Calculated properties

Formula  Symmetry  System  Functional  Result
Ti5Ge3O  P63/mcm  V substituting for Ti (8-fold site), 1 in 20  HSE  density of states within about 0.4 eV of the Fermi level 0.376 states/eV per atom
K₃H₂GeNO₃  No. 2  gallium substituting for germanium (GaGe), 1 in 4  r²SCAN  net spin moment of the cell 1 μB; largest spin moment on one atom 0.469 μB